DFT results

According to r2SCAN meta-GGA, B on Si's site next to Ge on Si's site in α-quartz SiO2 (P3221) (net spin 1 μB at charge -2 and 0 μB at charge -3, in a metastable form at charge -3) (remark: one charge is never the lowest (negative U); the pair isn't bound at some charges; an unsure charge correction) has a mass-weighted displacement ΔQ between the charge states (-2/-3) of 4.68 amu^½ Å and a largest displacement of an atom between the charge states (-2/-3) of 0.72 Å.